Computed values

With r²SCAN+rVV10, we obtain for a full inhibitor layer of CF3C2H4SH (bound by CF3C2H4SH → C3H4SF3* + ½ H2) on bare TiN(100) (1.78 nm² cell, 5.6 molecules per nm²) (remark: its electronic state is in doubt; the full layer is bonded otherwise than a lone molecule) a mean length of the S-Ti bonds to the surface of 2.61 Å, a mean Bader charge of a molecule's largest adsorbed fragment of -0.52 e and a change in the cell's dipole moment from the uninhibited surface (positive if its positive end points outward) of -2.96 e Å.